When a Zn atom (bonded to 4 O; to 5 O without the defect; 3.71 Å from the defect) at an O vacancy holding one H (charge +1; as H on metal; the missing O was bonded to 2 In and 2 Zn; nearest metals Zn at 1.9 Å, In at 2.0 Å, Zn at 2.3 Å, In at 2.4 Å and Zn at 3.3 Å) in amorphous In-Zn oxide (In:Zn = 1:2) is calculated with HSE06 on r2SCAN geometries (remark: such values missed their lab check; a learned potential made the glass), the electric quadrupole interaction constant C_Q(⁶⁷Zn) is 14.5 MHz.

When S on P's site next to a vacancy of Ga in zinc-blende GaP (space group F-43m) (charge 0, spin 1, about C3v symmetry, nucleus: P with 4 Ga at 2.36 to 2.38 Å, 3.93 Å from the atom with the most spin, mean of 6 alike) is calculated with hybrid DFT (HSE06), the net spin within the atom's Voronoi cell is 0.039 electrons, the PAW-sphere s spin population of the atom is 0.002 electrons and the PAW-sphere p spin population of the atom is 0.024 electrons.

We ran PBEsol on HSE06 geometries on the boron–boron complex (B_Si–B_Si) in zircon-type HfSiO4 (q = -1, S = 1/2, approximately C1 symmetry) (remark: this charge is never the stable one) and found that its total spin population on the B atoms is -0.01 electrons, its total spin population on the Hf atoms is -0.02 electrons, its total spin population on the O atoms is 1.04 electrons and its total spin population on the Si atoms is 0.00 electrons.

We ran ωB97X-D3(BJ) on gas-phase ligand exchange between ScBr3 and SiH(CH3)3 to form ScHBr2 and SiBr(CH3)3 and found that its Sc-H bond length in the first product (bond formed by the reaction) is 1.78 Å, its Sc-H Mayer BO (bond formed, product 1) is 0.97, its net atomic charge of Sc in the first product by Hirshfeld partitioning is 0.65 e, its length of the newly formed Si–Br bond in the second product is 2.24 Å, its Mayer bond index for the Si-Br bond formed in the second product is 1.06 and its Hirshfeld atomic charge of Si in the second reaction product is 0.37 e.

When a Zn atom (bonded to 4 O; 3.69 Å from the defect) at interstitial H (charge +1; as a hydroxyl; nearest metals In at 2.6 Å, Ga at 2.6 Å, In at 2.7 Å, In at 3.1 Å and In at 3.2 Å) in amorphous multicomponent oxide with In, Ga and Zn cations in a mole ratio of 2:1:3 is calculated with HSE06 on r2SCAN geometries (remark: such values missed their lab check; a learned potential made the glass; includes a lasting rearrangement of the glass), the electric quadrupole interaction constant C_Q(⁶⁷Zn) is 27.7 MHz.

When a bilayer of H-WSTe (Te-W-S from the bottom) on H-WSTe (S-W-Te from the bottom) sliding from AbA BaB to AbA CbC stacking (sites lettered from the bottom, anions in capitals) is calculated with rev-vdW-DF2 (remark: not checked against measurements; sensitive to the choice of valence shells), the interlayer adhesion energy in AbA BaB stacking is 25.02 meV Å⁻², the sliding energy barrier from AbA BaB stacking is 54.80 meV per unit cell, the interlayer sliding barrier per unit area starting from the AbA BaB configuration is 5.650 meV Å⁻², the interlayer sliding barrier starting from AbA CbC stacking is 0.19 meV per unit cell and the maximum lateral restoring force per unit area for interlayer sliding out of AbA BaB stacking is 980 MPa.

When Y on Ca's site in CaF2 (space group Fm-3m) (net spin 1 μB at charge 0 and 0 μB at charge -1, in a metastable form at charge 0) is calculated with DFT (r2SCAN) (remark: one charge is never the lowest (negative U); this method missed its lab check), the acceptor ionization energy (0/-1) is 7.33 eV and the (0/-1) charge transition level below the CBM is 0.70 eV.

We ran optB88-vdW//rev-vdW-DF2 on the transfer of one hydrogen atom from CH3OH* to the surface, leaving CH2OH*, on Rh(111) initially covered with 1.9 Cp rings/nm² (1.57 nm² of surface per periodic cell) (remark: the same calculation in rev-vdW-DF2 missed its lab check on clean surfaces' barriers; it binds differently on the clean surface; the clean surface's cell may differ in width) and found that its change in transition-state energy from the clean surface, with both energies relative to the gas is 0.06 eV.

When the elementary step Al(N(CH3)2)2* + ZrBr4* → Al(N(CH3)2)2Br* + ZrBr3* over the Al-terminated D023 ZrAl3(110) slab is calculated with harmonic transition-state theory on r2SCAN+rVV10//rev-vdW-DF2 (remark: the same calculation in rev-vdW-DF2 missed its lab check on barriers), the common logarithm of the rate constant of the forward reaction in s⁻¹ per site, at 200 °C and unit coverages is 5.6, the common logarithm of the rate constant of the forward reaction in s⁻¹ per site, at 300 °C and unit coverages is 6.8, the common logarithm of the rate constant of the forward reaction in s⁻¹ per site, at 400 °C and unit coverages is 7.7 and the base-10 logarithm of the per-site reverse rate constant in s⁻¹ at 300 °C and unit coverages is 10.2.

We ran r2SCAN+rVV10 on wz-ZnS with a cation-site Mg concentration of 8.33% (zero external stress, single Zn44Mg4S48 SQS cell, concerted ferroelectric switching via layered hexagonal geometry) and found that its half the switched polarization along c is 63.4 μC cm⁻², its anion switching displacement relative to the cations (mean) is 1.569 Å and its anion effective charge Z_eff averaged over its displacement is -1.98 e.

When gaseous MgCl(NH2) (name: amidochloromagnesium) is calculated with binary-encounter-Bethe (BEB) theory on G0W0 levels//ωB97X-D3(BJ) (remark: not checked against measurements), the total cross section for ionization by electron impact at 70 eV is 9.23 Å², the total cross section for ionization by electron impact at 100 eV is 8.73 Å², the total cross section for ionization by electron impact at 200 eV is 6.66 Å², the total cross section for ionization by electron impact at 500 eV is 3.78 Å² and the total cross section for ionization by electron impact at 1000 eV is 2.26 Å².

We ran r2SCAN molecular dynamics on the recoil ejection of AlF from the surface of initially bare Al(110), then modified (added F: 8.9 per nm²) (kick along the outward normal to the group AlF as a whole with ligands that it shared with its neighbours, which has 7 Al-Al and 1 F-Al bonds to the surface and whose Al lies 4.31 Å below the highest atom, 0.90 nm² cell at 0 K, one trajectory after a recoil of 6.032 eV) and found that its force on the AlF group directed back towards the surface at 592.42 fs is -0.16 eV/Å and its force on the AlF group directed back towards the surface at 621.84 fs is 0.09 eV/Å.

We ran HSE06//r2SCAN+rVV10 on AlN(0001), with OH on three in four of the top Al atoms and H2O on the rest, after replacing 9.0 OH per nm² by Br (1.00 nm² cell) (remark: a rebuilt layer, which a real surface needn't reach; the polar slab has an unscreened field; the starting surface has a lower form) and found that its vacuum level offset between the modified and unmodified surfaces (modified minus unmodified), referenced to the bulk-like region of the slab is 1.88 eV.

When interstitial indium (In_i) in wurtzite BeO (in the most stable geometry along its diffusion pathway) is calculated with DFT (PBEsol) (remark: a rival form or path lies close; not checked against measurements), the minimum principal component of the elastic dipole tensor, charge state +1, Fermi level at the valence band maximum (positive for expansion) is 28.4 eV, the elastic dipole P_mid (intermediate eigenvalue, positive for outward expansion of the crystal), charge +1, EF = VBM is 32.0 eV and the maximum principal elastic dipole, charge +1, EF − E_VBM = 0 (positive for expansion) is 46.5 eV.

When Mo on W's site next to interstitial H in 2H-WSe2 (space group P63/mmc) (2H polytype, at the measured lattice, charge +1, Cs symmetry) is calculated with DFT (r2SCAN), the interatomic distance d_H–W from the defect H, averaged over 3 adjacent W atoms is 1.911 Å and the net integrated spin magnetization is 0 Bohr magnetons.

We ran LAK on r2SCAN geometries on a Zn atom (bonded to 5 O; to 4 O without the defect; 3.55 Å from the defect) at an O vacancy holding one H (charge -1; as H on metal; the missing O was bonded to 1 In and 2 Ga; nearest metals Ga at 1.7 Å, Ga at 1.8 Å, In at 2.4 Å, Zn at 2.8 Å and Zn at 3.2 Å) in amorphous InGaZnO4 (remark: such values missed their lab check; a learned potential made the glass; metals trap two of the electrons, and in HSE06 such forms are almost never as stable as charge +1) and found that its electric quadrupole interaction constant C_Q(⁶⁷Zn) is 34.7 MHz.

We ran optB88-vdW//rev-vdW-DF2 on the reaction TiCpCl3* → Ti(cyclo[CCHCHCHCH])Cl3* + H* on Al-terminated Al3Ti(110) precovered with 7.1 CH3 per nm² (1.4 nm² of surface per periodic cell) (remark: the same calculation in rev-vdW-DF2 missed its lab check on clean surfaces' barriers; an adsorbed state may be short-lived; the layer has a lower arrangement that the search missed; the search may have missed a lower arrangement of the layer; the layer is metastable) and found that its ETS − EIS, with the adsorbed reactant as initial state is 2.31 eV.

When an O atom (bonded to 1 In, 1 Ga and 2 Zn; 3.32 Å from the defect) at interstitial H (charge -1; as a hydroxyl; nearest metals Ga at 2.3 Å, Ga at 2.5 Å, Ga at 2.6 Å, Zn at 2.6 Å and In at 2.6 Å) in amorphous multicomponent oxide with In, Ga and Zn cations in a mole ratio of 2:1:2 is calculated with LAK on r2SCAN geometries (remark: such values missed their lab check; a learned potential made the glass; metals trap two of the electrons, and in HSE06 such forms are almost never as stable as charge +1; includes a lasting rearrangement of the glass), the ¹⁷O C_Q is 2.23 MHz.

We ran DFT (PBEsol) on Nb self-diffusion along the Σ5 (310)[001] symmetric tilt grain boundary in bcc Nb (remark: the same calculation in r2SCAN missed its lab check; may depend on the cell's width) and found that its Q ∥ [1-30] (incl. any defect formation) is 1.50 eV and its activation energy difference relative to bulk diffusion, along the easiest direction is -2.87 eV.

When the hydrogen–vacancy complex (H_i–V_Cd) in zinc-blende CdTe (charge -1, C3v symmetry, local vibrational mode: the highest of 2, mainly a stretch of Te-H) is calculated with PBEsol at r2SCAN's lattice, the harmonic frequency calculated in the 64-atom host supercell with one k-point is 1947 cm^-1.

We ran DFT (r2SCAN) on Sc on Si's site next to interstitial C in 4H-SiC (space group P63mc) (4H polytype, charge -1, on the Si site with 4 C at 1.88 to 1.89 Å and the C site with 4 Si at 1.89 Å, atom: C with 1 C at 1.35 Å, 1 Si at 1.72 Å and 1 Sc at 2.10 Å, part of the defect) and found that its ground-state Bader charge of C is -1.22 e.

We ran hybrid DFT (HSE06) on Nb on Mg's site in MgO (space group Fm-3m) (charge +2, spin 1/2, about D4h symmetry, nucleus: O with 1 Nb at 2.00 Å and 5 Mg at 2.18 to 2.27 Å, 2.0 Å from the atom with the most spin, mean of 2 alike) and found that its ¹⁷O principal hyperfine coupling constant (smallest in magnitude) is 0.28 MHz, its intermediate-magnitude principal value of the ¹⁷O hyperfine tensor is 2.86 MHz, its ¹⁷O principal hyperfine coupling constant (largest in magnitude) is 2.86 MHz and its core spin-polarisation contribution to A_iso(¹⁷O) is -1.94 MHz.

When the aqueous equilibrium [Ce(H2O)9]⁴⁺ + Br⁻ ⇌ [CeBr(H2O)8]³⁺ + H2O is calculated with r2SCAN-D4/SMD//B3LYP-D4 with no outer waters (remark: the same calculation in ωB97M-V/SMD missed its lab check; the method's mean absolute error on like measurements is 10.1 log units), the log10 of the complex formation constant at 25 °C is 9.1.

When a Si atom (in C5H16NSi2; bonded to N and 3 C) of reacted SiMe3(NHSiMe3) (split into C5H16NSi2 (on N and Si) and CH3 (on Si)) on adsorbate-free β-Si3N4(0001) (coverage 0.67 × 10¹⁴ cm⁻²) is calculated with PBEsol ΔSCF on r2SCAN+rVV10 geometries (remark: not checked against measurements; the surface is metastable, as it has a lower form; other products may be lower), the Si 2p3/2 binding energy shift referenced to Si bonded to N and 3 C in gaseous SiMe3(NHSiMe3) is 1.13 eV.